DFT results

1. TiSiCO6 in P2: PBE mass density 2.495 g/cc, mean nearest-neighbour (NN) spacing 1.514 Å, lattice parameter along the a axis 4.789 Å, unit-cell parameter b 5.568 Å, unit-cell edge length c 5.120 Å, interaxial angle β in the conventional cell 116.3 degrees
2. Pd2Si in P-62m: PBEsol mass density 9.573 g/cc, mean nearest-neighbour (NN) spacing 2.463 Å, lattice parameter along the a axis 6.491 Å, unit-cell edge length c 3.436 Å, mean bond length at the Si site for 9-fold coordination 2.532 Å; vs experiment: density 9.589 g/cm³ (Fe2P type, X-ray density), a = 6.496, c = 3.433 Å (Fe2P type)